Simulation summary

Calculations on Pd on Hf's site in HfO2 (space group Pca21) with DD-RSH-CAM yield a nearest-neighbour Pd–O distance, charge state -1 of 2.00 Å, a distance of the Pd atom from the lattice site, charge -1 of 0.28 Å, a nearest-neighbour Pd–O distance, charge state -2 of 2.13 Å, a distance of the Pd atom from the lattice site, charge -2 of 0.24 Å, a nearest-neighbour Pd–O distance, charge state -3 of 2.12 Å and a distance of the Pd atom from the lattice site, charge -3 of 0.35 Å.